Crystal	Case	Method	Remark	Furthest extent of the film's oxygen beyond its last cation layer towards the electrode [Å]
short-circuited TiN(111)/Hf0.5Zr0.5O2(001)/TiN(111) capacitor with a polar Pca2_1 film and Ti-terminated electrodes	8 cation planes thick, ordered alloy, rock-salt TiN strained to fit the film, abrupt single-domain model, polarization counted from cubic fluorite, with 1/2 O removed and 1/2 N added for each outermost cation at its top interface, polarized toward the top interface, at the interface that the polarization points toward	r2SCAN+rVV10	not checked against measurements; the film became distorted at an interface; the film reconstructed here	1.60
ferroelectric Pca2_1 HfO2(111) film sandwiched between Ru(0001) electrodes under short-circuit conditions	6 cation planes thick, hcp Ru strained to fit the film, abrupt single-domain model, polarization counted from cubic fluorite, with 1/2 O added and 1/2 H added for each outermost cation at its top interface, polarized toward the top interface, at the interface that the polarization points toward	r2SCAN+rVV10	not checked against measurements	2.01
short-circuited RuO2(100)/Hf0.5Zr0.5O2(001)/RuO2(100) capacitor with a polar Pca2_1 film and O-terminated electrodes	8 cation planes thick, ordered alloy, rutile RuO2 strained to fit the film, abrupt single-domain model, polarization counted from cubic fluorite, with 1/2 O added and 1/2 H added for each outermost cation at its top interface, polarized toward the top interface, at the interface that the polarization points toward	r2SCAN+rVV10	not checked against measurements; the film reconstructed here	1.43
a shorted capacitor of polar (Pca21) ZrO2 (001) between Mo(110) electrodes	8 cation planes thick, bcc Mo strained to fit the film, abrupt single-domain model, polarization counted from cubic fluorite, with 1/2 H added for each outermost cation at its top interface, polarized away from the top interface, at the interface that the polarization points away from	r2SCAN+rVV10	not checked against measurements	1.41